Calculated properties

Calculations on In2Ga2Al3P7 [R3m] with PET-MAD-S 1.6 (machine-learned potential) (remark: without LO-TO splitting) yield a highest-frequency Γ mode without LO–TO splitting of 462 cm-1.

With PET-OMat-S (machine-learned potential), we obtain for Ta₄Pt₅ [I4/mmm] (remark: without LO-TO splitting) a highest-frequency Γ mode without LO–TO splitting of 190 cm-1.

With SevenNet-0 (machine-learned potential), we obtain for NbWMo₄ [Cmmm] (remark: without LO-TO splitting) a highest-frequency Γ mode without LO–TO splitting of 196 cm-1.

Calculations on InWN₃ [Pmc2₁] with PET-MAD-S 1.6 (machine-learned potential) (remark: without LO-TO splitting) yield a highest-frequency Γ mode without LO–TO splitting of 924 cm-1.

Calculations on C₁₈H₁₀Cl₂O₂S₂ [P1̄] with PET-MAD-S 1.6+D3(BJ) (machine-learned potential) (remark: without LO-TO splitting) yield a highest-frequency Γ mode without LO–TO splitting of 3199 cm-1.

Calculations on Ti4Ru2CoCu [Amm2] with PET-OMat-S (machine-learned potential) (remark: without LO-TO splitting) yield a highest-frequency Γ mode without LO–TO splitting of 329 cm-1.

With PET-MAD-S 1.6 (machine-learned potential), we obtain for ordered Al₀.₈Ga₀.₂P₀.₆As₀.₄ [Cm] (remark: without LO-TO splitting) a highest-frequency Γ mode without LO–TO splitting of 435 cm-1.

Calculations on Ga₅N₃O₃ [Pmm2] with DFT-PBEsol (remark: without LO-TO splitting) yield a highest-frequency Γ mode without LO–TO splitting of 830 cm-1.